Computed values

DFT-PBEsol gives Hf4RhPd in Cmmm an enthalpy of formation of -0.6 eV/atom.
r²SCAN+D3(BJ)-ATM predicts that the neutral Zr vacancy (next to 5 N and 2 O) in Zr$_5$N$_5$O$_2$ in C2/m (36-atom supercell, referenced to the pure elements) has a defect formation enthalpy ΔH$_f$ of 7.4 eV.
DFT-PBEsol predicts that SnGe$_3$S$_2$Se$_2$ in R3m has a theoretical width of the largest electronic gap close to E$_F$ of 0.205 eV and a theoretical highest occupied to lowest unoccupied eigenvalue gap of 0.205 eV.
MACE-MPA-0 (machine-learned potential) predicts that the (111) surface of intermetallic PuRh$_3$ in Pm$\bar{3}$m (9.1 Å thick) has a surface energy of 1.5 J/m2.
DFT-r2SCAN predicts that the (110) surface of IrCoAl2 in P4/mmm (10.3 Å film) has a mean NN distance of 2.474 Å, a film thickness (nucleus to nucleus) of 8.665 Å and a minimum distance between any two atoms of 2.395 Å.
DFT-r2SCAN predicts that the (11$\bar{2}$0) surface of intermetallic LaIrZn in P$\bar{6}$m2 (6.5 Å thick) has a mean NN distance of 2.639 Å, a film thickness (nucleus to nucleus) of 4.306 Å and a minimum distance between any two atoms of 2.410 Å.
SOGGA gives the (110) surface of intermetallic Mn$_2$Fe in C2/m (11.7 Å thick) (remark: doubtful) a net magnetization of 0.1 μB per atom.
DFT-PBEsol gives a neutral Fe-on-Zr antisite (13-fold site) in intermetallic Zr$_6$FeAl$_2$ in P$\bar{6}$2m (27-atom supercell, referenced to the pure elements) a defect formation enthalpy ΔH$_f$ of 1.5 eV.
DFT-PBEsol predicts that intermetallic CaLa$_2$Ag$_3$Au$_3$ in P$\bar{6}$2m has a mean atomic volume of 23 Å³ per atom.
DFT (LDA) gives Re at the Ti position in titanium sulfide TiS$_3$ in P2$_1$/m (1 in every 8 substituted) (remark: doubtful) a total spin magnetic moment of the cell of 0.000 μ_B and a largest single-site spin moment (m$_{max}$) of 0.000 μ_B.
MS-PBEl predicts that the hafnium zirconium oxide HfZrO$_3$ in C2/m (remark: doubtful: it includes the strain energy of another functional's geometry) has an enthalpy of formation of -2.8 eV/atom.
DFT (LDA) predicts that intermetallic Ca$_{10}$InHg$_5$ in Cmme (long dopant–dopant distance) (remark: doubtful: it includes the strain energy of another functional's geometry) has a pair interaction energy (negative = attractive) of -0.013 eV.